First-principles data

compound & symmetry & functional & plasma frequency [eV] & rms Fermi velocity [×10⁵ m/s] & resistivity times mean free path [×10⁻¹⁶ Ω m²] & lowest plasma frequency [eV] & highest plasma frequency [eV] & resistivity times mean free path along best axis [×10⁻¹⁶ Ω m²] \\
\hline
GdPaTe$_{4}$ & Imm2, orthorhombic & r2SCAN+rVV10 & 2.65 & 6.01 & 54.4 & 0.26 & 4.55 & 19.2 \\
Ba$_{3}$Al$_{3}$Si$_{2}$ & Cmcm, orthorhombic & r²SCAN & 2.01 & 3.95 & 51.5 & 1.16 & 2.96 & 25.5 \\